Computed values

HSE06 gives RbO3Cl [P21/m] a mean distance d_avg of the 9 nearest atoms from the Rb site of 3.090 angstrom.